Simulation summary

monoclinic HfTiO4 (hafnium titanate) (space group P2/c, no. 13), v_Ti center, under the most favorable growth conditions for the defect
functional: r2SCAN with HSE06 band edges
E_form at the VBM (q = +4): 1.65 eV
E_form at the VBM (q = +3): 2.64 eV
E_form at the VBM (q = +1): 4.37 eV
E_form at the VBM (q = 0): 5.66 eV
E_form at the VBM (q = -1): 8.02 eV
E_form at the VBM (q = -2): 10.10 eV

mullite-type PbAlO4B, (001) surface plane, O-terminated, with Pb, B, 2 O, O and 2 Al beneath
functional: r2SCAN
surface energy γ: 1.2 J/m²

monoclinic In3Rh2Ba2 (space group C2/m, no. 12), (001) surface plane, terminated by a half-occupied layer of In, with Rh beneath
functional: r2SCAN
surface energy γ: 0.8 J/m²

cubic Be3ZnSe4 (space group P-43m, no. 215), Be_Zn center, under the most favorable growth conditions for the defect
functional: r2SCAN with HSE06 band edges
remark: Its formation energy is below zero at every Fermi level, so either the crystal takes up this defect in bulk, or a competing phase that would limit it isn't listed
E_form (EF at midgap): -0.17 eV

monoclinic NbFeTe3 (space group P21/m, no. 11)
functional: r2SCAN+rVV10
theoretical Eg (monolayer): 0.06 eV
theoretical monolayer bandgap with SOC: 0.11 eV

monoclinic Sc5S6 (space group C2/m, no. 12), (131) surface plane, Sc5S6-terminated, with Sc5S6 beneath
functional: r2SCAN
E_vac − EF: 3.1 eV

rhombohedral La2CoMnO6 (lanthanum cobalt manganite) (space group R-3, no. 148), (10-14) surface plane, O-terminated, with O and La2CoMnO2 beneath, from the bulk band edges
functional: r2SCAN+U
VBM depth below vacuum: 5.7 eV

rhombohedral NiPS3 (nickel thiophosphate) (space group R-3, no. 148)
functional: HSE06
theoretical Eg (monolayer): 3.05 eV